DFT results

CH2C(O)CHCHCHCHCH/Mo(110)
functional: rev-vdW-DF2
remark: this method missed its lab check
formation energy relative to CH4(g), H2O(g) and H2(g): 3.92 eV

F interstitial defect in amorphous In2O3, site of a threefold-coordinated fluoride anion at charge -1, F–In distances of 2.20, 2.23 and 2.25 Å, Fermi energy at the conduction band edge, with respect to ½F2
functional: r2SCAN meta-GGA
remark: a learned potential made the glass; not checked against measurements; one site in one model
E^f (q = -1): -2.94 eV

nitrogen-on-oxygen substitutional defect in InGaZnO4 (amorphous, 270 K/ps cooling), site-averaged, Fermi level at the conduction band minimum (n-type limit), ½N2 and ½O2 references
functional: DD-PBE0
remark: a learned potential made the glass; not checked against measurements, and a related check on crystals missed
E^f (q = +1): 6.01 eV
E^f (q = -1): 3.45 eV

F_O in amorphous Ga-Zn oxide (Ga:Zn = 2:1), O site originally coordinated by two Ga (1.83, 1.94 Å) and one Zn (2.09 Å), Fermi level at the CBM, referenced to ½F2 and ½O2
functional: r2SCAN meta-GGA
remark: a learned potential made the glass; not checked against measurements; one site in one model
E^f (q = +1): -0.61 eV
E^f (q = -1): 0.86 eV

SiHCl2 on the Ni/Si-terminated (111) surface of NiSi
functional: optB88-vdW//rev-vdW-DF2
remark: the same calculation in rev-vdW-DF2 missed its lab check
formation energy relative to HCl(g), SiH4(g) and H2(g): -2.76 eV

cyclo[C(C(C)(CH2))CH(O)CC(C)CHCH] adsorbed on Ru(0001)
functional: RPBE//rev-vdW-DF2
remark: the same calculation in rev-vdW-DF2 missed its lab check
formation energy relative to CH4(g), H2O(g) and H2(g): 15.33 eV

SiICH2CHCH2/RhSi(011) (MnP-type, Si-terminated, axes b < a < c)
functional: rev-vdW-DF2
remark: this method missed its lab check
formation energy referenced to gas-phase CH4, SiH4, HI and H2: 0.19 eV

CH3C(C)OH/Ir(211)
functional: RPBE//rev-vdW-DF2
remark: the same calculation in rev-vdW-DF2 missed its lab check
formation energy relative to CH4(g), H2O(g) and H2(g): 3.36 eV

an O vacancy near the interface of amorphous HfO2 on amorphous In2O3, 0.3 Å into the amorphous In2O3 from interface 2, at a site bonded to 2 Hf + 2 In, Fermi level at the VBM of amorphous In2O3, against O2 molecules
functional: HSE06 hybrid DFT
remark: one site in one model; not checked against measurements
defect formation energy E_f for q = 0: 4.25 eV

O interstitial in amorphous In-Zn-O (In:Zn = 1:1), at a site where it rests at charge 0 as a peroxide ion, with O bonded to Zn at 1.97 Å, In at 2.33 Å, In at 2.40 Å, and O bonded to In at 2.17 Å, Zn at 2.35 Å, In at 2.38 Å, Fermi level at the conduction band minimum, against ½O2
functional: DD-PBE0
remark: a learned potential made the glass; not checked against measurements, and a related check on crystals missed; a single hole may be bound too weakly; one site in one model
E^f (q = -1): 0.44 eV

peroxide defect formed by hole self-trapping (charge state +2) in a-Ga2O3, on atoms within a few Å of an O site of the highest valence state, which started with Ga bonds of 1.80, 1.87 and 2.13 Å, for E_C − E_F = 0, perfect film taken as zero
functional: HISS
remark: a learned potential made the glass; not checked against measurements, and a related check on crystals missed; one site in one model
E^f (q = +2): 6.34 eV

SiCl2F on Ni-terminated δ-Ni2Si(100), axes b < a < c
functional: RPBE//rev-vdW-DF2
remark: the same calculation in rev-vdW-DF2 missed its lab check
formation energy referenced to gas-phase HF, SiH4, HCl and H2: -3.18 eV

BN on the Si-terminated (10-12) surface of TaSi2
functional: RPBE//rev-vdW-DF2
remark: the same calculation in rev-vdW-DF2 missed its lab check
formation energy relative to BH3(g), NH3(g) and H2(g): -0.72 eV

F interstitial in amorphous In-Ga-O (In:Ga = 1:2), site-averaged, E_F at the CBM, relative to ½F2
functional: r2SCAN meta-GGA
remark: a learned potential made the glass; not checked against measurements
E^f (q = -1): -3.23 eV

N_O in amorphous Ga-Zn oxide (Ga:Zn = 5:1), at an O site with original Ga–O bond lengths of 1.82, 1.84 and 1.95 Å, E_F at the CBM, referenced to ½N2 and ½O2
functional: HISS
remark: a learned potential made the glass; not checked against measurements, and a related check on crystals missed; one site in one model; may include the glass's own relaxation; includes a lasting rearrangement of the glass
E^f (q = +1): 5.76 eV

F on O's site in amorphous In-Ga-Zn oxide (In:Ga:Zn = 1:2:1), at an O site originally bonded to Zn at 1.99 Å, In at 2.16 Å, Ga at 2.18 Å, In at 2.23 Å, Fermi level at the conduction band minimum, against ½F2 and ½O2
functional: DD-PBE0
remark: a learned potential made the glass; not checked against measurements; one site in one model
E^f (q = +1): -0.63 eV